Within r2SCAN, Cu3SbSe4 (I-42m) is found to have a plasma energy ħω_p of 1.8 eV, a Fermi-surface rms of the electron group velocity of 0.34 ×10⁶ m/s, a N_↑(E_F) + N_↓(E_F) of 0.24 per eV per atom, an electron-phonon interaction constant λ_el-ph of 0.21, an electron–phonon transport coupling constant λ_tr of 0.22 and a phonon energy at which the cumulative transport electron-phonon coupling reaches half its total of 9.7 meV.

Pt3NaB (P6/mmm) was studied in PBEsol + SOC, where its plasma energy ħω_p equals 5.1 eV, its Fermi-surface rms of the electron group velocity equals 0.70 ×10⁶ m/s, its Allen–Dynes logarithmically averaged phonon energy equals 13 meV, its α²F(ω)/ω-weighted RMS phonon energy equals 26 meV, its product λ⟨ω²⟩ of electron-phonon coupling strength and mean-square phonon energy equals 140 meV² and its phonon energy at 50% of the integrated e-ph coupling strength λ equals 11 meV.

Within r2SCAN, ScNi3Ga2 (P63/mmc) is found to have a plasma energy ħω_p of 4.5 eV, a Fermi-surface rms of the electron group velocity of 0.46 ×10⁶ m/s, an Allen–Dynes logarithmically averaged phonon energy of 18 meV, an α²F(ω)/ω-weighted RMS phonon energy of 21 meV, a product λ⟨ω²⟩ of electron-phonon coupling strength and mean-square phonon energy of 93 meV² and a phonon energy at 50% of the integrated e-ph coupling strength λ of 19 meV.

Within r2SCAN, ZnRu2Sc3 (P4/mmm) is found to have a plasma energy ħω_p of 5.8 eV, a Fermi-surface rms of the electron group velocity of 0.59 ×10⁶ m/s, an Allen–Dynes logarithmically averaged phonon energy of 16 meV, an α²F(ω)/ω-weighted RMS phonon energy of 20 meV, a product λ⟨ω²⟩ of electron-phonon coupling strength and mean-square phonon energy of 140 meV² and a phonon energy at 50% of the integrated e-ph coupling strength λ of 16 meV.

Within r2SCAN, CuScSi (Pnma) is found to have a Drude plasma frequency in the a direction of 1.5 eV, a plasma energy ħω_p in the b direction of 2.3 eV and a plasma energy along the c axis of 2.3 eV.

damiaoite (In2Pt) was studied in PBEsol + SOC, where its plasma energy ħω_p equals 7.5 eV, its Fermi-surface rms of the electron group velocity equals 1.09 ×10⁶ m/s, its N_↑(E_F) + N_↓(E_F) equals 0.39 per eV per atom, its electron-phonon interaction constant λ_el-ph equals 0.33, its electron–phonon transport coupling constant λ_tr equals 0.30 and its phonon energy at which the cumulative transport electron-phonon coupling reaches half its total equals 12 meV.

Ca2Pd2In (C2/c) was studied in r2SCAN, where its plasma energy ħω_p equals 2.9 eV, its Fermi-surface rms of the electron group velocity equals 0.51 ×10⁶ m/s, its Allen–Dynes logarithmically averaged phonon energy equals 11 meV, its α²F(ω)/ω-weighted RMS phonon energy equals 14 meV, its product λ⟨ω²⟩ of electron-phonon coupling strength and mean-square phonon energy equals 34 meV² and its phonon energy at 50% of the integrated e-ph coupling strength λ equals 11 meV.

SnNi2Y2 (Immm) was studied in PBEsol + SOC, where its plasma energy ħω_p equals 3.6 eV, its Fermi-surface rms of the electron group velocity equals 0.38 ×10⁶ m/s, its N_↑(E_F) + N_↓(E_F) equals 0.66 per eV per atom, its electron-phonon interaction constant λ_el-ph equals 0.38, its electron–phonon transport coupling constant λ_tr equals 0.40 and its phonon energy at which the cumulative transport electron-phonon coupling reaches half its total equals 14 meV.

Within PBEsol + SOC, Sn2Rh2Sr (P4/nmm) is found to have a Drude plasma frequency in the a direction of 4.1 eV and a plasma energy along the c axis of 2.3 eV.

InAuNb4 (Cmmm) was studied in r2SCAN, where its plasma energy ħω_p equals 5.1 eV, its Fermi-surface rms of the electron group velocity equals 0.56 ×10⁶ m/s, its N_↑(E_F) + N_↓(E_F) equals 0.56 per eV per atom, its electron-phonon interaction constant λ_el-ph equals 0.45, its electron–phonon transport coupling constant λ_tr equals 0.46 and its phonon energy at which the cumulative transport electron-phonon coupling reaches half its total equals 20 meV.

Y2BiSb (R-3m) was studied in PBEsol + SOC, where its plasma energy ħω_p equals 2.7 eV, its Fermi-surface rms of the electron group velocity equals 0.69 ×10⁶ m/s, its N_↑(E_F) + N_↓(E_F) equals 0.17 per eV per atom, its electron-phonon interaction constant λ_el-ph equals 0.13, its electron–phonon transport coupling constant λ_tr equals 0.14 and its phonon energy at which the cumulative transport electron-phonon coupling reaches half its total equals 19 meV.

Nb2ZrC2 (Immm) was studied in r2SCAN, where its Drude plasma frequency in the a direction equals 4.9 eV, its plasma energy ħω_p in the b direction equals 4.5 eV and its plasma energy along the c axis equals 2.6 eV.